Within GGA-PBEsol, monoclinic Ge3Si2Sn in Cm, No. 8 is found to have a B0 of 68 GPa. Pt2SSe2Te in Pm was studied in optB88-vdW (remark: doubtful: it relaxed to a cell whose proportions differ from the given one's by over 8%), where its B0 equals 50 GPa. CuInSSe in Cc was studied in MACE-MPA-0+D3(BJ) (machine-learned potential), where its B0 equals 66 GPa. InGaN2 in P3m1 was studied in GFN1-xTB (tight binding), where its B0 equals 86 GPa. HfZrTiMoSi8 in P2 was studied in SevenNet-0 (machine-learned potential), where its B0 equals 147 GPa. Within PET-MAD-S 1.6 (machine-learned potential), hexagonal C2SiZr in P63mc, No. 186 is found to have a B0 of 157 GPa. Within PET-OMat-S (machine-learned potential), cubic CoCuAl intermetallic in F-43m, No. 216 is found to have a B0 of 120 GPa. Within SevenNet-0 (machine-learned potential), monoclinic manganese cobalt zinc fluoride MnCo2ZnF8 in Pm, No. 6 is found to have a B0 of 84 GPa. rhombohedral CP2Ta3 in R32, No. 155 was studied in GGA-PBEsol, where its B0 equals 234 GPa. Within MEAM (force field), L12 CuNi3 is found to have a B0 of 177 GPa. In3P2As in I4/mmm was studied in PET-MAD-S 1.6 (machine-learned potential), where its B0 equals 72 GPa. Within PET-MAD-S 1.6 (machine-learned potential), monoclinic niobium tungsten silicide NbW2Si6 in C2/m, No. 12 is found to have a B0 of 182 GPa. Within MACE-MPA-0 (machine-learned potential), Cs2Y2Hg2SeS5 in Amm2 is found to have a B0 of 26 GPa. CuAu-ordered AgInSe2 was studied in GGA-PBE, where its B0 equals 45 GPa. In the lab, AgInSe2 (chalcopyrite, I-42d) shows a bulk modulus of 42 GPa. Zn3Si2GeP6 in P31m was studied in SevenNet-l3i5 (machine-learned potential), where its B0 equals 60 GPa. Within EAM (force field), orthorhombic Co2NiCu2 intermetallic in Immm, No. 71 is found to have a B0 of 156 GPa. hexagonal Sc4InGa intermetallic in P-6m2, No. 187 was studied in GGA-PBE, where its B0 equals 69 GPa. Within GGA-PBEsol, rhombohedral indium gallium aluminum oxide InGaAl2O6 in R3, No. 146 is found to have a B0 of 211 GPa. Within GGA-PBE, rhombohedral Li2Ag intermetallic in R3m, No. 160 is found to have a B0 of 31 GPa. Sr4H4BrCl3 in I4mm was studied in GGA-PBE, where its B0 equals 36 GPa. Within GGA-PBE, tetragonal CdP4Sb2Zn2 in P-42m, No. 111 is found to have a B0 of 53 GPa. monoclinic MgO3Si in C2/m, No. 12 was studied in SevenNet-0 (machine-learned potential), where its B0 equals 107 GPa. As measured, MgO3Si (perovskite, Pnma) has a bulk modulus of 258 GPa (K' assumed 4, DAC powder XRD). WMoC in P3m1 was studied in PET-MAD-S 1.6 (machine-learned potential), where its B0 equals 289 GPa. Within GGA-PBEsol, monoclinic copper indium gallium oxide Cu4InGa3O8 in P2/m, No. 10 is found to have a B0 of 157 GPa.